## interstitial carbon near the 4H-SiC(1-100)/SiO2 interface, 1.1 Å into the amorphous SiO2 from interface 1, bonded to 1 C + 1 O at charge +2, bonded to 1 O + 2 Si at charge -2
HSE results
remark: one site in one model; this method missed its lab check
Fermi level above the 4H-SiC VBM at which charge states +1 and 0 have equal formation energy: 1.44 eV
+1/0 defect level measured down from the conduction-band bottom of 4H-SiC: 1.70 eV
thermodynamic transition level ε(+1/0) relative to the valence band maximum of amorphous SiO2: 3.61 eV
trap level (+1/0) below EC of a-SiO2: 3.86 eV